Computed values

[PET-MAD-S 1.6 (machine-learned potential)] Hf6PtSn (R-3, #148): energy difference ΔE with respect to the P-3 ordered configuration = 13.23 meV/atom